Calculated properties

| Crystal | Space group | System | Theory | Remark | Result | expt. |
|---|---|---|---|---|---|---|
| MnC6N6H8O2 | C2/m | - | rVV10 | - | largest atomic spin magnetic moment 4.293 Bohr magnetons | - |
| KYIn2I6 | R3 | - | hybrid DFT (HSE06) | - | lattice parameter a 8.628 Å; c lattice constant 22.29 Å | - |
| Fe3Al5(110) slab | P4/mmm | 10.4 Å thick film | r2SCAN+rVV10 | doubtful | surface energy σ 1.92 J/m2 | - |
| Na3LiTi4Ir4Sn4 | P-43m | - | DFT (LDA) | doubtful: it includes the strain energy of another functional's geometry | ΔH_mix relative to LiTiIrSn (F-43m) and NaTiIrSn (F-43m) 5.218 meV per atom | - |
| PdAu4Ag4 | I4/mmm | (001) surface, 4.0 Å film | optPBE-vdW | doubtful: the k-mesh, or the interpolation on it, may be too coarse | DOS within ~0.2 eV of E_F 0.343 states/eV per atom | - |
| Ca4PtBiO | I4mm | neutral oxygen vacancy defect, cell size N_atoms = 35 | r2SCAN+D3(BJ) | - | DOS within ~0.4 eV of E_F 0.359 states/eV per atom | - |
| Hf2TlC | P63/mmc | - | MS-PBEl | - | DOS within ~0.2 eV of E_F 0.253 states/eV per atom | - |
| CsH5P2O8 | P-1 | neutral oxygen vacancy defect (site 7 of 8), 32-atom supercell, referenced to the pure elements | hybrid DFT (HSE06) | - | ΔE_f 3.60 eV | - |
| BaCa2Sn(001) slab | Cmcm | 9.0 Å thick film | rev-vdW-DF2 | - | DOS within ~0.2 eV of E_F 1.208 states/eV per atom | - |
| lead monosulfide | P63/mmc | - | hybrid DFT (HSE06) | - | theoretical E_gap 0.34 eV | PbS (Fm-3m): band gap 0.4 eV (298 K) |
| Cd3Zn2S3Se2(100) slab | Imm2 | 4.0 Å thick film | HISS | - | EA 3.24 eV | - |
| ZrTaV4 | F-43m | neutral antisite vanadium on the tantalum sublattice, cell size N_atoms = 24 | r2SCAN+rVV10 | - | DOS within ~0.4 eV of E_F 1.686 states/eV per atom | - |
| TiWN2 | P3m1 | oxygen at the nitrogen position (next to 1 Ti and 3 W), x_O = 6.25% | DFT (PBEsol) | - | DOS within ~0.4 eV of E_F 0.528 states/eV per atom | - |
| Sr2TiSnO6 | Fm-3m | - | DFT (PBEsol) | doubtful: the cell and its end members may not have kept one structure | ΔH_mix relative to SrTiO3 (Pm-3m) and SrSnO3 (Pm-3m) -2.789 meV per atom | - |
| Fr2NiO2 | I4/mmm | F substituting for O, 1 in 10 | DFT (r2SCAN) | - | total spin moment m_s of the cell 9 Bohr magnetons; largest atomic spin magnetic moment 1.302 Bohr magnetons | - |
| MgSc2Fe(110) slab | P4/mmm | 8.8 Å thick film | DFT (r2SCAN) | doubtful: the cells may be in different spin or electronic states, so their differences needn't come from the stated change | surface energy σ 1.59 J/m2 | - |
| WMoSSe3 | P21/m | neutral W vacancy, 24-atom cell | DFT (r2SCAN) | - | theoretical HOMO-LUMO gap 0.000 eV | - |
| TaSn3S8 | P-3m1 | neutral tin vacancy defect (site 2 of 2), cell size N_atoms = 36 | r2SCAN+D3(BJ) | - | DOS within ~0.4 eV of E_F 0.490 states/eV per atom | - |
| AgCu2 | I4/mmm | neutral copper vacancy defect, Cu-rich limit, 27-atom supercell | AM05 | doubtful: it includes the strain energy of another functional's geometry | ΔE_f 0.99 eV | - |
| Fe6Co(11-20) slab | R-3 | 15.7 Å thick film | DFT (r2SCAN) | - | total magnetic moment per atom 2.54 μ_B/atom | - |
| Cd3HgZn3S7 | R3m | neutral zinc vacancy defect (site 1 of 3), cell size N_atoms = 42 | r2SCAN+D3(BJ) | doubtful: the moment doesn't fit the electron count, so bands are partly filled on this k-mesh | total spin moment m_s of the cell 1.75 Bohr magnetons; largest atomic spin magnetic moment 0.288 Bohr magnetons | - |
| Mg6Y2Zr | P6/mmm | (10-10) surface, 7.7 Å film | DFT (r2SCAN) | - | surface energy σ 0.96 J/m2 | - |
| TaMn2S6 | C2/m | - | hybrid DFT (HSE06) | - | DOS within ~0.2 eV of E_F 0.201 states/eV per atom; DOS spin polarization near E_F 70.12 %; largest atomic spin magnetic moment 3.562 Bohr magnetons | - |
| LaRhP | I41md | - | hybrid DFT (HSE06) | - | DOS within ~0.2 eV of E_F 0.405 states/eV per atom | - |